When Pt6CuSn (Fm-3m) is calculated with r2SCAN, the volume per atom is 15.4 Å^3/atom.
When In5As3S3 (Pmm2) is calculated with HSE06, the theoretical E_g is 0.97 eV.